Calculated properties

hexagonal manganese telluride (MnTe) (P6₃/mmc), +1% equibiaxial strain in (112̄0); PBEsol (remark: doubtful); density of states within about 0.2 eV of the Fermi level: 0.367 states/eV per atom
η-AuSn₄ (Ccce); LAK; density of states within about 0.2 eV of the Fermi level: 0.381 states/eV per atom
α-MnAs (P63/mmc); PBEsol; density of states within about 0.2 eV of the Fermi level: 0.713 states/eV per atom; mean Fermi velocity: 3.542 10⁵ m/s; spin polarisation near the Fermi level: -14.52 %; largest spin moment on one atom: 2.448 μB; vs measured: ordered moment 2.7 μB (powder, for Mn, 293 K, form factor extrapolated to H = 0, neutron diffraction)
rhombohedral Hf₂Zr₂TiN₅ (R3̄m), +1% equibiaxial strain in (0001); PBEsol; density of states within about 0.2 eV of the Fermi level: 0.374 states/eV per atom; energy relative to the unstrained cell: 3.272 meV/atom; mean in-plane stress, positive in tension: 4.665 GPa